formula, system, method, remark, result
reaction [Ni(NO3)(H2O)5]⁺(aq) ⇌ [Ni(NO3)(OH)(H2O)4](aq) + H⁺(aq), "ligand, in any protonation state: nitrate", ωB97M-V/SMD//B3LYP-D4 with no outer waters and a literature proton hydration energy, this method missed its lab check; the method's mean absolute error on like measurements is 4.1 log units, pK_a at 25 °C 11.1; standard Gibbs free energy change for the reaction at 25 °C 63.2 kJ mol⁻¹
ionic dissociation of C7H6N2 in liquid H2O yielding C7H5N2⁻ + H⁺, "ligand, in any protonation state: benzimidazole", PBE0-D3(BJ)/SMD//B3LYP-D4 with 12 explicit outer waters, the method's mean absolute error on like measurements is 1.6 log units, pK_a at 25 °C 11.1
the aqueous equilibrium [WO2(OH)2(H2O)2] ⇌ [WO3(OH)]⁻ + 2 H2O + H⁺, -, LC-ωPBE-D3(BJ)/SMD//B3LYP-D4 with no outer waters and a literature proton hydration energy, the same calculation in ωB97M-V/SMD missed its lab check; the method's mean absolute error on like measurements is 4.1 log units, pK_a at 25 °C 1.3
the aqueous equilibrium [AuCl(H2O)] ⇌ [AuCl(OH)]⁻ + H⁺, -, DLPNO-CCSD(T)/CBS//B3LYP-D4 plus ωB97M-V/SMD solvation with no outer waters and a literature proton hydration energy, the same calculation in ωB97M-V/SMD missed its lab check; the method's mean absolute error on like measurements is 4.4 log units, pK_a at 25 °C 6.9
reaction [In(C2O4)(H2O)4]⁺(aq) ⇌ [In(C2O4)(OH)(H2O)3](aq) + H⁺(aq), "ligand, in any protonation state: oxalate", DLPNO-CCSD(T)/CBS//B3LYP-D4 plus ωB97M-V/SMD solvation with no outer waters and a literature proton hydration energy, the same calculation in ωB97M-V/SMD missed its lab check; the method's mean absolute error on like measurements is 4.4 log units, pK_a at 25 °C 1.5
aqueous deprotonation with ligand loss [FeCl2(H2O)4]⁺ → [FeCl2(OH)(H2O)2] + H2O + H⁺, -, r2SCAN-D4/SMD//B3LYP-D4 with 12 explicit outer waters, the same calculation in ωB97M-V/SMD missed its lab check; the method's mean absolute error on like measurements is 2.6 log units, pK_a at 25 °C 0.7
acid–base equilibrium [Ru(C2H4NO2)(H2O)4]²⁺ ⇌ H⁺ + [Ru(C2H4NO2)(OH)(H2O)3]⁺ in aqueous medium, "ligand, in any protonation state: glycinate", ωB97M-V/C-PCM//B3LYP-D4 with no outer waters and a literature proton hydration energy, the same calculation in ωB97M-V/SMD missed its lab check, pK_a at 25 °C -7.6
acid dissociation [AgCl(H2O)2] ⇌ [AgCl(OH)]⁻ + H2O + H⁺ in aqueous solution, -, ωB97M-V/C-PCM//B3LYP-D4 with no outer waters and a literature proton hydration energy, the same calculation in ωB97M-V/SMD missed its lab check, pK_a at 25 °C 11.7
reaction [Mn(H2PO4)(H2O)5]⁺(aq) ⇌ [Mn(HPO4)(H2O)5](aq) + H⁺(aq), "ligand, in any protonation state: phosphate", r2SCAN-D4/SMD//B3LYP-D4 with no outer waters and a literature proton hydration energy, the same calculation in ωB97M-V/SMD missed its lab check; the method's mean absolute error on like measurements is 4.0 log units, pK_a at 25 °C 5.6
acid dissociation [Zr(C2O4)(OH)2(H2O)3] ⇌ [Zr(C2O4)(OH)3(H2O)]⁻ + H2O + H⁺ in aqueous solution, "ligand, in any protonation state: oxalate", PBE0-D3(BJ)/SMD//B3LYP-D4 with no outer waters and a literature proton hydration energy, the same calculation in ωB97M-V/SMD missed its lab check; the method's mean absolute error on like measurements is 4.1 log units, pK_a at 25 °C 2.9
reaction [MoO2F3(H2O)]⁻(aq) ⇌ [MoO2F3(OH)]²⁻(aq) + H⁺(aq), -, ωB97M-V/SMD//B3LYP-D4 with 12 explicit outer waters plus a DLPNO-CCSD(T) correction found without them, the same calculation in ωB97M-V/SMD missed its lab check; the method's mean absolute error on like measurements is 1.9 log units, pK_a at 25 °C 8.0
acid dissociation [Ga(OH)3(H2O)2] ⇌ [Ga(OH)4]⁻ + H2O + H⁺ in aqueous solution, -, ωB97M-V/SMD//B3LYP-D4 with no outer waters and a literature proton hydration energy, this method missed its lab check; the method's mean absolute error on like measurements is 4.1 log units, pK_a at 25 °C 1.3; standard Gibbs free energy change for the reaction at 25 °C 7.4 kJ mol⁻¹
H⁺ release from [Cr(C3H4N2)(H2O)5]³⁺ to form [Cr(C3H4N2)(OH)(H2O)4]²⁺ in aqueous solution, "ligand, in any protonation state: imidazole", ωB97M-V/SMD//B3LYP-D4 with 12 explicit outer waters, this method missed its lab check; the method's mean absolute error on like measurements is 1.6 log units, pK_a at 25 °C 4.0; standard Gibbs free energy change for the reaction at 25 °C 22.8 kJ mol⁻¹
the aqueous equilibrium [MoO2(H3SiO4)(OH)(H2O)2] ⇌ [MoO3(H3SiO4)]⁻ + 2 H2O + H⁺, "ligand, in any protonation state: silicate", PBE0-D3(BJ)/SMD//B3LYP-D4 with 12 explicit outer waters, the same calculation in ωB97M-V/SMD missed its lab check; the method's mean absolute error on like measurements is 2.2 log units, pK_a at 25 °C -3.2
reaction [MoF6(OH)]⁻(aq) ⇌ [MoOF6]²⁻(aq) + H⁺(aq), -, ωB97M-V/SMD//B3LYP-D4 with no outer waters and a literature proton hydration energy, this method missed its lab check; the method's mean absolute error on like measurements is 4.1 log units, pK_a at 25 °C -14.3; standard Gibbs free energy change for the reaction at 25 °C -81.9 kJ mol⁻¹
ionic dissociation of C4H4O4 in liquid H2O yielding C4H3O4⁻ + H⁺, "ligand, in any protonation state: maleate", ωB97M-V/SMD//B3LYP-D4 with 12 explicit outer waters, the method's mean absolute error on like measurements is 1.1 log units, pK_a at 25 °C 1.9; standard Gibbs free energy change for the reaction at 25 °C 10.7 kJ mol⁻¹